DFT results

BiThO3 [C2/m]; DFT-r2SCAN; formation energy: -2.74 eV per atom
LaVF7 [P21/c]; r2SCAN+U+rVV10; formation energy: -3.67 eV per atom
AuCrSnTe₅ [P2₁/m]; r2SCAN+rVV10; formation energy: -0.19 eV per atom
perovskite LuNiO₃ [Pnma]; r2SCAN+U; formation energy: -2.48 eV per atom
Nb₈Si [C2/m]; DFT-r2SCAN; formation energy: -0.21 eV per atom
BaAg3P [P3]; DFT-r2SCAN; formation energy: -0.46 eV per atom
Al₂Sn₃N₄ [Pm]; r2SCAN+rVV10; formation energy: -0.56 eV per atom
HgGa₂S₂ [P3m1]; r2SCAN+rVV10; formation energy: -0.37 eV per atom
CaCu₃Ge₄O₁₂ [Im3̄]; r2SCAN+U; formation energy: -1.74 eV per atom
Bi2InO2SeSCl [I4mm]; r2SCAN+rVV10; formation energy: -1.11 eV per atom
KSbS2 [C2/c]; r2SCAN+rVV10; formation energy: -0.87 eV per atom
ZnInTe [Imm2]; r2SCAN+rVV10; formation energy: -0.24 eV per atom
MgZn2GaN3 [P63mc]; DFT-r2SCAN; formation energy: -0.40 eV per atom
FeWN₂ [P6₃/mmc]; DFT-r2SCAN; formation energy: -0.33 eV per atom
FeSc₂TaS₆ [P3m1]; r2SCAN+rVV10; formation energy: -1.51 eV per atom
ZnGe(NH3)2S3 [R3]; DFT-HSE06; formation energy: -0.48 eV per atom